1. chromatite (calcium chromate), (100) face, terminated by O over CaCrO<sub>2</sub>: r²SCAN surface energy 0.4 J/m²
2. Ag<sub>2</sub>Cr<sub>2</sub>O<sub>7</sub> (silver dichromate) in P-1, (10-1) face, terminated by O over O and CrO: r²SCAN surface energy 0.2 J/m²
3. Pb3ZrTi2O9 in Pmm2, (010) surface, ending in half a plane of PbO over TiO2, PbO and ZrO2: r²SCAN surface energy 0.8 J/m²
4. C9H10AgNO3 in P21, (001) surface, ending in 2 H over O: r²SCAN+rVV10 surface energy 0.2 J/m²
5. La21Mn8Sn7C12 in Fm-3m, (110) surface, ending in 2 Sn over 2 La and 5 La: r²SCAN surface energy 1.0 J/m²
6. (010)-oriented Y<sub>3</sub>Mg<sub>2</sub>Ir<sub>2</sub>PtZn surface in Amm2, terminated by Y over Ir: r²SCAN surface energy 1.3 J/m²
7. (110)-oriented TbPdGa<sub>2</sub> surface in Cmcm, terminated by Tb over Pd: r²SCAN surface energy 1.5 J/m²
8. Ce4NS3Cl3 in Cmc21, (100) surface, ending in Cl (out of CeSCl) over CeS (out of CeSCl) and Ce2NSCl: r²SCAN surface energy 0.4 J/m²
9. palmierite-type Ba3Nb2O8 in R-3m, (0001) surface, ending in Ba over 3 O: r²SCAN surface energy 0.7 J/m²
10. (10-14)-oriented HgCd<sub>2</sub>O<sub>3</sub> surface in R-3m, terminated by O over Cd: r²SCAN surface energy 0.5 J/m²
11. Ba2SrSnSe4 in P2/m, (001) surface, ending in half a plane of BaSn over 2 Se: r²SCAN+rVV10 surface energy 0.6 J/m²
12. (001)-oriented AuSn surface in Pnma, terminated by AuSn over AuSn: r²SCAN surface energy 0.6 J/m²
13. (001)-oriented Pd<sub>5</sub>As surface in C2/m, terminated by half a layer of Pd over Pd: r²SCAN surface energy 1.5 J/m²
14. (103)-oriented Ti<sub>2</sub>Ag surface in I4/mmm, terminated by Ti<sub>2</sub>Ag over Ti<sub>2</sub>Ag: r²SCAN surface energy 1.9 J/m²
15. RbO<sub>3</sub> (rubidium ozonide) in P2<sub>1</sub>/c, (010) face, terminated by O over O and Rb<sub>2</sub>O<sub>2</sub>: r²SCAN surface energy 0.2 J/m²
16. (001)-oriented V<sub>2</sub>S surface in P4/nmm, terminated by S over V: r²SCAN+rVV10 surface energy 0.3 J/m²
17. Ba6O5F in C2/m, (10-1) surface, ending in Ba over Ba5O5F: r²SCAN surface energy 0.3 J/m²
18. Na3BS3 in C2/c, (001) surface, ending in half a plane of Na over BS3: r²SCAN surface energy 0.4 J/m²
19. (100)-oriented Zn<sub>2</sub>Sn<sub>2</sub>SbAs<sub>3</sub> surface in C2, terminated by half a layer of As over ZnSn: r²SCAN+rVV10 surface energy 0.9 J/m²
20. tetragonal URh2Ge2 (103) in I4/mmm, #139, terminated by Rh over Ge: r²SCAN surface energy 1.1 J/m²
21. (0001)-oriented Y<sub>4</sub>Rh<sub>9</sub>Ge<sub>5</sub> surface in R-3m, terminated by half a layer of Ge over Y: r²SCAN surface energy 1.7 J/m²
22. Ag2MgF8 in P21/c, (011) surface, ending in F over F (out of AgF), Ag (out of AgF), F and F: r²SCAN surface energy 0.3 J/m²
23. SrGa<sub>2</sub>O<sub>4</sub> (strontium gallate) in P2<sub>1</sub>/c, (10-1) face, terminated by half a layer of Sr over 2 O: r²SCAN surface energy 1.0 J/m²
24. (010)-oriented SrLa<sub>2</sub>RhO<sub>6</sub> surface in P2<sub>1</sub>/c, terminated by O over O and LaO: r²SCAN surface energy 1.0 J/m²